First-principles data

GGA-PBEsol gives LiF (space group Fm-3m) (pure shear stress on the (111) plane in the [11-2] direction) (remark: past the first instability in r2SCAN) a true shear stress (at 21% shear strain) of 8.55 GPa, a true shear stress (at 24.5% shear strain) of 9.34 GPa, a true shear stress (at 28% shear strain) of 9.95 GPa, a true shear stress (at 31.5% shear strain) of 10.4 GPa, a true shear stress (at 35% shear strain) of 10.7 GPa and a true shear stress (at 38.5% shear strain) of 10.7 GPa.

r²SCAN gives amorphous In-La oxide (In:La = 5:1) (remark: a learned potential made the glass; not checked against measurements; sensitive to soft modes) an ionic part of the static dielectric constant of 12.9.